Simulation summary

tetragonal Ir3Zn in I4/mmm; r2SCAN; ε_2 at 3 eV excluding the intraband (Drude) term 23; ε_2 at 5 eV excluding the intraband (Drude) term 6.2
Sc2Ni2Ge in C2/c; r2SCAN; ε_2 at 3 eV excluding the intraband (Drude) term 14; ε_2 at 5 eV excluding the intraband (Drude) term 9.1
rhombohedral Y4MgRu2Cu in R-3m; r2SCAN; ε_2 at 0.5 eV excluding the intraband (Drude) term 41; ε_2 at 0.75 eV excluding the intraband (Drude) term 36; ε_2 at 1 eV excluding the intraband (Drude) term 26; ε_2 at 1.25 eV excluding the intraband (Drude) term 21; ε_2 at 1.5 eV excluding the intraband (Drude) term 19; ε_2 at 2 eV excluding the intraband (Drude) term 15
tetragonal ScNi2Sb2 in P4/nmm; r2SCAN; ε_2 at 3 eV excluding the intraband (Drude) term 11; ε_2 at 5 eV excluding the intraband (Drude) term 8.4
tetragonal LaCu2Al4Si in P4/nmm; r2SCAN; ε_2 at 3 eV excluding the intraband (Drude) term 24; ε_2 at 5 eV excluding the intraband (Drude) term 7.5
orthorhombic YNi4Rh in Cmmm; r2SCAN; ε_2 at 3 eV excluding the intraband (Drude) term 13; ε_2 at 5 eV excluding the intraband (Drude) term 5.8
hexagonal BaCaNi4Si2 in P-6m2; r2SCAN; ε_2 at 0.5 eV excluding the intraband (Drude) term 13; ε_2 at 0.75 eV excluding the intraband (Drude) term 13; ε_2 at 1 eV excluding the intraband (Drude) term 10; ε_2 at 1.25 eV excluding the intraband (Drude) term 14; ε_2 at 1.5 eV excluding the intraband (Drude) term 13; ε_2 at 2 eV excluding the intraband (Drude) term 9.9
tetragonal CrCuAl2 in P4/mmm; r2SCAN; ε_2 at 3 eV excluding the intraband (Drude) term 14; ε_2 at 5 eV excluding the intraband (Drude) term 12
orthorhombic Nb2Rh3Pt3 in Pmmm; r2SCAN; ε_2 at 0.5 eV excluding the intraband (Drude) term 38; ε_2 at 0.75 eV excluding the intraband (Drude) term 55; ε_2 at 1 eV excluding the intraband (Drude) term 42; ε_2 at 1.25 eV excluding the intraband (Drude) term 34; ε_2 at 1.5 eV excluding the intraband (Drude) term 36; ε_2 at 2 eV excluding the intraband (Drude) term 40
hexagonal YScPd4Ga2 in P-6m2; r2SCAN; ε_2 at 0.5 eV excluding the intraband (Drude) term 86; ε_2 at 0.75 eV excluding the intraband (Drude) term 31; ε_2 at 1 eV excluding the intraband (Drude) term 21; ε_2 at 1.25 eV excluding the intraband (Drude) term 14; ε_2 at 1.5 eV excluding the intraband (Drude) term 11; ε_2 at 2 eV excluding the intraband (Drude) term 8.6
tetragonal Ti4MnAl3 in P4/mmm; r2SCAN; ε_2 at 3 eV excluding the intraband (Drude) term 19; ε_2 at 5 eV excluding the intraband (Drude) term 7.5
orthorhombic Pd8PtBi2 in Immm; r2SCAN; ε_2 at 0.5 eV excluding the intraband (Drude) term 111; ε_2 at 0.75 eV excluding the intraband (Drude) term 77; ε_2 at 1 eV excluding the intraband (Drude) term 56; ε_2 at 1.25 eV excluding the intraband (Drude) term 41; ε_2 at 1.5 eV excluding the intraband (Drude) term 33; ε_2 at 2 eV excluding the intraband (Drude) term 20
monoclinic ordered Ba0.5Sr0.5As2 in Pm; r2SCAN+rVV10; ε_2 at 0.5 eV excluding the intraband (Drude) term 12; ε_2 at 0.75 eV excluding the intraband (Drude) term 7.6; ε_2 at 1 eV excluding the intraband (Drude) term 6.3; ε_2 at 1.25 eV excluding the intraband (Drude) term 6.7; ε_2 at 1.5 eV excluding the intraband (Drude) term 9.8; ε_2 at 2 eV excluding the intraband (Drude) term 8.5
BaMg2CoH8 in P-3m1; r2SCAN; ε_2 at 3 eV excluding the intraband (Drude) term 0.46; ε_2 at 5 eV excluding the intraband (Drude) term 2.0
tetragonal MgAg5Ga2 in I4/mmm; r2SCAN; ε_2 at 3 eV excluding the intraband (Drude) term 8.5; ε_2 at 5 eV excluding the intraband (Drude) term 3.5
monoclinic Ca2RhBi2 in C2/m; r2SCAN+rVV10; ε_2 at 0.5 eV excluding the intraband (Drude) term 36; ε_2 at 0.75 eV excluding the intraband (Drude) term 32; ε_2 at 1 eV excluding the intraband (Drude) term 18; ε_2 at 1.25 eV excluding the intraband (Drude) term 13; ε_2 at 1.5 eV excluding the intraband (Drude) term 13; ε_2 at 2 eV excluding the intraband (Drude) term 12